r²SCAN predicts that monoclinic Hf3Pd2Cu2As4 (No. 6) has a mean net atomic charge of Hf from Bader analysis of 1.66 e, a mean net atomic charge of Pd from Bader analysis of -0.52 e, a mean net atomic charge of Cu from Bader analysis of 0.02 e and a mean net atomic charge of As from Bader analysis of -0.99 e.
r²SCAN gives tetragonal Ru2NbIn (No. 123) a density of states at the Fermi energy of 0.35 per eV per atom.
r²SCAN predicts that AgIn5Sn (C2/c) has a density of states at the Fermi energy of 0.40 per eV per atom.
r²SCAN gives monoclinic SrAu4In5 (No. 12) a mean net atomic charge of Sr from Bader analysis of 1.46 e, a mean net atomic charge of Au from Bader analysis of -0.97 e and a mean net atomic charge of In from Bader analysis of 0.49 e.
r2SCAN+U predicts that triclinic TlV2(P2O7)2 (No. 2) has a net magnetization of 0.14 Bohr magnetons per atom.
r²SCAN predicts that tetragonal Ti2AuIn (No. 123) has a ⟨V_Bader⟩(Ti) of 12.4 Å³, a ⟨V_Bader⟩(Au) of 25.8 Å³ and a ⟨V_Bader⟩(In) of 21.1 Å³.
r²SCAN gives rhombohedral Y5Sc3S8 (No. 166) a density of states at the Fermi energy of 0.51 per eV per atom.
r²SCAN predicts that CoGe13Si17P (Pm) has an atomic volume of 20.8 Å³/atom.
r²SCAN gives NaTl-type LiCd (No. 227) a reflectance at a wavelength of 450 nm of 7 %, a reflectance at a wavelength of 550 nm of 86 %, a reflectance at a wavelength of 633 nm of 90 % and a reflectance at a wavelength of 650 nm of 91 %.
r2SCAN+U+rVV10 shifted to the HSE06 gap gives triclinic Ag2MoCl6 (No. 2) a n(589 nm, E nearly ⊥ ac) of 2.01, a refractive index at 589 nm in a direction 41° from the a axis of 2.10 and a refractive index (589 nm, 15° from c) of 2.65.
r²SCAN gives Sr2LuNbO6 (P21/c) an EFG Vzz (Sr) of -4.45 ×10²¹ V/m², a strontium electric field gradient (EFG) asymmetry parameter of 0.43, a modulus of the strontium nuclear quadrupole coupling e²Qq/h of 32.8 MHz, a highest zero-field quadrupole resonance frequency of the Sr nuclei of 5.39 MHz, an EFG Vzz (Lu) of 2.55 ×10²¹ V/m² and a lutetium electric field gradient (EFG) asymmetry parameter of 0.18.
r²SCAN predicts that orthorhombic Zr2RuB6 (No. 55) has an atomic volume of 9.7 Å³/atom.
r2SCAN+U predicts that cubic NiHfF6 (No. 225) has an EFG Vzz (Ni) of 0.00 ×10²¹ V/m², an EFG Vzz (Hf) of -0.011 ×10²¹ V/m², a hafnium electric field gradient (EFG) asymmetry parameter of 0.00, a modulus of the hafnium nuclear quadrupole coupling e²Qq/h of 0.864 MHz, a highest zero-field quadrupole resonance frequency of the Hf nuclei of 0.185 MHz and an EFG Vzz (F) of 8.59 ×10²¹ V/m².
r²SCAN gives rhombohedral NiIrTe6 (No. 148) a calculated band gap including spin-orbit coupling of 0.00 eV.
r²SCAN gives rhombohedral Y8P3OS4 (No. 166) a mean net atomic charge of Y from Bader analysis of 1.78 e, a mean net atomic charge of P from Bader analysis of -2.08 e, a mean net atomic charge of O from Bader analysis of -1.58 e and a mean net atomic charge of S from Bader analysis of -1.61 e.
r²SCAN predicts that tetragonal HfNbRh6 (No. 123) has a nearest-neighbour Rh–Rh distance of 2.71 angstrom, a Nb–Rh nearest-neighbor distance of 2.73 angstrom and a Hf–Rh nearest-neighbor distance of 2.75 angstrom.
r2SCAN+rVV10 gives monoclinic Sn2OF2 (No. 11) an energy above hull (E_hull) of 65 meV per atom, a cohesive energy of the solid of 4.30 eV atom⁻¹, a D_calc of 5.54 g cm⁻³ and a formation energy with SOC of -1.977 eV atom⁻¹. As measured, Sn2OF2 (C2/m) has a density of 5.11 g/cm³ (single crystal, measured density).
r²SCAN predicts that orthorhombic ScPd3Au4 (No. 71) has a C_abs/V of a small sphere in water (400–700 nm) of 14 μm²/μm³ and a C_abs/V of a small sphere in water (700–1350 nm) of 6.1 μm²/μm³.
r2SCAN+rVV10 shifted to the HSE06 gap predicts that monoclinic C2H10ClN2O2P (No. 4) has a direct optical absorption onset E_onset at 1 μm⁻¹ of 6.91 eV, a calculated E_onset − Eg of 0.01 eV, a direct optical absorption onset E_onset at 10 μm⁻¹ of 7.36 eV, an α_dir(589 nm) of 0.00 per μm and a theoretical maximum power conversion efficiency of a 0.5 μm thick solar cell from direct absorption of 0.0 %.
r²SCAN predicts that monoclinic La3Ni4Cu2 (No. 12) has a compression modulus of 86 GPa.
r2SCAN+rVV10 predicts that PbHgNpCl6 (P-31c) has a Np spin moment magnitude (with SOC) of 2.75 μB and a total spin moment (SOC included) of 2.87 μB per formula unit.
r2SCAN+rVV10 gives monoclinic Ba6Rh2AsI3 (No. 12) a calculated VBM–CBM gap of 1.18 eV.
r²SCAN gives tetragonal Ca4YAg5 (No. 123) an ε2^inter(0.5 eV) of 54, an ε2^inter(0.75 eV) of 19, an ε2^inter(1 eV) of 8.7, an ε2^inter(1.25 eV) of 5.9, an ε2^inter(1.5 eV) of 5.6 and an ε2^inter(2 eV) of 7.7.
r²SCAN predicts that orthorhombic Hf2GaAl5 (No. 55) has a ρλ along the worst axis of 10.4 ×10⁻¹⁶ Ω m².